First-principles data

dissociation of adsorbed cyclo[C(CH2CH2)CHCHCHCH] into cyclo[C(CHCH2)CHCHCHCH]* and H* on Mo(110) by r²SCAN+rVV10//rev-vdW-DF2 (remark: not checked against measurements) => ΔE_rxn (species adsorbed separately) -0.99 eV